Calculations on HCOOH* → CHOH* + O* on Ru(0001) with 3.1 Me-amd per nm² (1.59 nm² cell, Me-amd: N,N'-dimethylacetamidinate) with optB88-vdW//rev-vdW-DF2 (remark: the same calculation in rev-vdW-DF2 missed its lab check on clean surfaces' barriers; it binds differently on the clean surface; the clean surface's cell may differ in width) yield a change in apparent activation energy relative to the clean surface, both measured from the gas phase of 0.51 eV.